Calculated properties

r2SCAN run on Pr2PuN4 (Pbam) finished: splitting between the top valence band and the next same-spin band = 0.00 eV
r2SCAN run on intermetallic MgTi₃Rh₄ (R3̄m) (remark: elastically unstable) finished: 11 component of the elastic stiffness tensor in Voigt notation = 240 GPa, 12 component of the elastic stiffness tensor in Voigt notation = 161 GPa, 13 component of the elastic stiffness tensor in Voigt notation = 127 GPa, 33 component of the elastic stiffness tensor in Voigt notation = 271 GPa, 44 component of the elastic stiffness tensor in Voigt notation = 4.4 GPa, 14 component of the elastic stiffness tensor in Voigt notation = -38.9 GPa
r2SCAN run on AuAsSe (P1) finished: calculated band gap including spin-orbit coupling = 0.00 eV
r²SCAN shifted to the HSE06 gap run on MgCuGe₂O₆ (C2/c) finished: direct absorption onset at α = 1 μm⁻¹ = 3.58 eV, calculated onset energy in excess of the band gap Eg = 0.00 eV, direct absorption onset at α = 10 μm⁻¹ = 4.33 eV, α at 589 nm (direct transitions only) = 0.00 per μm, theoretical maximum power conversion efficiency of a 0.5 μm thick solar cell from direct absorption = 0.8 %
r2SCAN run on LaYAc₂O₆ (lanthanum yttrium actinium oxide) (P2₁/c) finished: Y–O nearest-neighbor distance = 2.25 Å, La–O nearest-neighbor distance = 2.39 Å, Ac–O nearest-neighbor distance = 2.47 Å
r²SCAN+rVV10 run on Cs₆SrBr₈ (cesium strontium bromide) (R3̄) finished: effective mass of holes in the a–b plane = 6.1 mₑ, hole mass parallel to the c-axis = 36 mₑ
r2SCAN run on intermetallic Hf₄VIr₃ (I4/mmm) finished: CIELAB lightness = 78, CIE a* = -1, CIELAB b* = 0.00, CIELAB chroma C* = 1
r2SCAN run on Na₂LiGaAs₂ (sodium lithium gallium arsenide) (Cmce) finished: mean atoms-in-molecules (AIM) basin volume for Na = 10.3 Å3, mean atoms-in-molecules (AIM) basin volume for Li = 3.6 Å3, mean atoms-in-molecules (AIM) basin volume for Ga = 17.0 Å3, mean atoms-in-molecules (AIM) basin volume for As = 41.1 Å3
r2SCAN run on intermetallic Mg₅PdIn₂ (I4/mmm) finished: imaginary part of the dielectric constant due to interband transitions at 0.5 eV = 91, imaginary part of the dielectric constant due to interband transitions at 0.75 eV = 68, imaginary part of the dielectric constant due to interband transitions at 1 eV = 34, imaginary part of the dielectric constant due to interband transitions at 1.25 eV = 27, imaginary part of the dielectric constant due to interband transitions at 1.5 eV = 32, imaginary part of the dielectric constant due to interband transitions at 2 eV = 17
r²SCAN+rVV10 run on intermetallic Ba₃Pt (Cmcm) finished: imaginary part of the dielectric constant due to interband transitions at 3 eV = 5.8, imaginary part of the dielectric constant due to interband transitions at 5 eV = 3.4
r2SCAN run on Sc₅GeS₅ (C2/m) (remark: metallic, and in good metals electrons carry most of the heat) finished: electronic heat conductivity λe at room temperature by the Wiedemann–Franz–Lorenz law = 28 W m⁻¹ K⁻¹, bulk-to-shear modulus ratio = 1.43, vl = 6.80 km s⁻¹, transverse elastic wave velocity vt = 4.09 km s⁻¹, mean sound speed = 4.53 km s⁻¹, T_Debye = 498 K, minimum lattice thermal conductivity = 1.1 W m⁻¹ K⁻¹
r²SCAN+rVV10 run on BaAgBiSe3 (P21/m) finished: K0 = 42 GPa
r²SCAN+rVV10 run on RbCa₂Br₅ (rubidium calcium bromide) (Immm) finished: Ca–Br nearest-neighbor distance = 2.85 Å, Rb–Br nearest-neighbor distance = 3.68 Å
r2SCAN run on Y3Zn2In (P4/mmm) finished: K0 = 65 GPa
r²SCAN+rVV10 run on NiPtSe₄ (nickel platinum selenide) (P2/m) finished: ħω_p = 2.99 eV, r.m.s. Fermi speed = 4.60 ×10⁵ m/s, resistivity–mean free path product (ρλ) = 27.3 ×10⁻¹⁶ Ω m², minimum plasma frequency = 2.78 eV, largest intraband plasma frequency = 3.21 eV, figure of merit ρλ along the optimal transport axis = 23.2 ×10⁻¹⁶ Ω m²
r2SCAN run on intermetallic Ca₈Mg₂Al (Imm2) finished: Re(ε) at 633 nm = -8.1, imaginary part of the dielectric function at 633 nm = 7.8